First-principles data

ordered Ge0.5Si2.5N4 (R-3m), -3% biaxial strain in the (0001) plane / PBEsol / energy relative to the unstrained cell 40.12 meV/atom / mean in-plane stress, positive in tension -26.15 GPa
SrCo2P2 (I4/mmm), +1.6% uniaxial strain along [001], other dimensions held / PBE / magnetic moment 0.14 μB per atom
Cd4SSe2Te (Pm), +0.75% biaxial strain in the (010) plane / PBEsol / longest distance from Te to its first shell of neighbours 2.803 Å / strain normal to the (010) plane -0.776 %
NaNbN2 (R-3m), +2% uniaxial strain along [1-100], other dimensions held / r2SCAN / energy relative to the unstrained cell 5.916 meV/atom / uniaxial stress, positive in tension 8.058 GPa
LiInPI (R3m), at 2 GPa / PBEsol / electron effective mass 0.39 electron masses
CaPbZr2O6 (Pmm2) / r2SCAN (remark: doubtful) / hole mass (harmonic mean over directions) 2.325 m_e
yttrium trialuminide (Fm-3m) / PBE / volume 20.1 Å³ per atom
CuGaPCl (R3m), +3% uniaxial strain along [0001] / PBE / lattice constant a 3.856 Å / lattice constant c 19.96 Å / density 3.871 g/cm³ / mean distance to the nearest neighbour 2.317 Å / shortest distance from P to its first shell of neighbours 2.211 Å / longest distance from P to its first shell of neighbours 2.330 Å
Zn4Se2STe (Pm), +1.5% biaxial strain in the (010) plane / PBE+D4 / hole mass (harmonic mean over directions) 0.232 m_e
Ag2H2OSe (Pm), +4.5% shear strain between [010] and [100] / MACE-MPA-0 (machine-learned potential) / energy relative to the unstrained cell 0.552 meV/atom / shear stress 0.227 GPa
CsRbSr2I6 (P4/mmm), at 1 GPa / PBEsol / change in volume -5.680 %
CuAlAsCl (R3m), -2.4% biaxial strain in the (0001) plane / PBEsol / strain normal to the (0001) plane 1.702 %
Y2MnAlO6 (R-3) / PET-OMat-S (machine-learned potential) / lowest optical phonon at the zone centre (negative if imaginary) -512.7 cm⁻¹
ZrVC2 (R-3m) / SCAN (remark: doubtful: it includes the strain energy of another functional's geometry) / formation energy -0.68 eV per atom
Ag5CuSn2 (Pm) / PET-OMat-S (machine-learned potential) / lowest optical phonon at the zone centre (negative if imaginary) 51.77 cm⁻¹
fluorite-type cobalt disilicide, -3% uniaxial strain along [111] / GFN1-xTB (tight binding) / energy relative to the unstrained cell 6.321 meV/atom / uniaxial stress, positive in tension -5.177 GPa
ordered Ge0.875Si0.125 (P3m1), -0.75% uniaxial strain along [11-20] / Tersoff (force field) / energy relative to the unstrained cell 0.566 meV/atom / uniaxial stress, positive in tension -1.076 GPa
CSi5 (I-4m2) / PET-MAD-S 1.6 (machine-learned potential) / volume 16.4 Å³ per atom
HfGeZr2O8 (I-42m) / PBEsol / formation energy -3.11 eV per atom
RuPd2Co3Si3 (Amm2), +2.25% shear strain between [001] and [100] / r2SCAN / density of states within about 0.2 eV of the Fermi level 0.469 states/eV per atom / spin polarisation near the Fermi level -18.82 % / largest spin moment on one atom 1.411 μB
Cd6S5Se (P3m1) / SevenNet-0 (machine-learned potential) / lowest optical phonon at the zone centre (negative if imaginary) 20.98 cm⁻¹
zincblende cadmium selenide / LDA / elastic constant C44 24.09 GPa
BaGd (Pm-3m), +1% biaxial strain in the (001) plane / LDA / magnetic moment 3.75 μB per atom
CdGeCS (Pmm2) / PET-MAD-S 1.6 (machine-learned potential) / volume 17.9 Å³ per atom